Calculated properties

Task: estimate the r²SCAN result for a (100)-oriented surface of W2Ti in C2/m (15.7 Å film) (remark: doubtful: it includes the strain energy of another functional's geometry).
Answer: specific surface energy 3.15 J m⁻²

Task: estimate the GGA-PBEsol result for γ-AlNaO2.
Answer: orientationally averaged effective hole mass (harmonic average) 2.422 m_e and frequency of the highest optical mode at Γ in the computed cell 861.1 cm-1

Task: estimate the HSE06@PBE result for a (001)-oriented surface of perovskite MgNaF3 in Pnma (5.4 Å film).
Answer: ionization potential 9.57 eV

Q: What does GGA-PBEsol give for RuCo in R-3m?
A: The cell volume per atom is 11.9 Å³ per atom.

Q: What does r²SCAN+D3(BJ) give for rocksalt SrTe in Fm-3m?
A: The cell volume per atom is 37.0 Å³ per atom.

Task: estimate the r²SCAN result for a (010)-oriented surface of HgP4 in P2_1/c (15.6 Å film).
Answer: theoretical energy gap 0.69 eV

Task: estimate the rigid-ion Morse (force field) result for SnSiO4 in P2_1 (remark: doubtful: it relaxed to a cell whose proportions differ from the given one's by over 8%).
Answer: modulus of rigidity (Hill average) 30.21 GPa, E_Hill 62.87 GPa, frequency of the highest optical mode at Γ in the computed cell 1018 cm-1, ν_VRH 0.040, longitudinal sound speed in the polycrystalline material 3.961 km/s and polycrystalline shear wave velocity 2.741 km/s

In the lab, Cu (Fm-3m) shows a mean surface energy of 1.78 J/m².
Task: estimate the PET-OMAD-S (machine-learned potential) result for a (0001)-oriented surface of hcp Cu (16.6 Å film).
Answer: specific surface energy 1.63 J m⁻²

Task: estimate the MACE-MPA-0 (machine-learned potential) result for a neutral Re-on-Mo antisite (site 1 of 3) in Mo3ReS7Te in P3m1 (36-atom cell, from the pure elements) (remark: doubtful: it includes the strain energy of another functional's geometry).
Answer: formation enthalpy 1.23 eV

Q: What does r²SCAN give for a (10-10)-oriented surface of anti-CdI2-type Ti2O in P-3m1 (7.7 Å film)?
A: The WF is 3.76 eV.

Q: What does GGA-PBEsol give for the (100) surface of ScNbSi2 in Pmn21 (3.7 Å film)?
A: The ionization potential is 4.15 eV.

In the lab, AlN (P63mc) shows an electron affinity of 1.9 eV.
Q: What does GGA-PBEsol give for a (10-10)-oriented surface of wurtzite AlN (10.8 Å film)?
A: The conduction band minimum below the vacuum level is 3.12 eV.

Task: estimate the LDA result for a (10-10)-oriented surface of 1T-PdTe2 (14.2 Å film) (remark: doubtful: it includes the strain energy of another functional's geometry).
Answer: specific surface energy 0.76 J m⁻²

Task: estimate the LDA result for MoNbS3Se in P3m1 (remark: doubtful: it includes the strain energy of another functional's geometry).
Answer: E_f -1.05 eV per atom

Q: What does GGA-PBE give for the point defect Pt(Ag) in Ga2AgHf in P4/mmm (25% Pt)?
A: The cell parameter a is 4.181 Å, the c is 3.987 Å, the average of the 12 shortest interatomic distances from the doping site is 2.882 Å and the relative change in mean atomic volume is -0.999 %.

Task: estimate the GGA-PBEsol result for a (111) film of Fe3Ge (about 8 Å thick, with Os for the outermost Fe).
Answer: magnetization M 0.85 μ_B/atom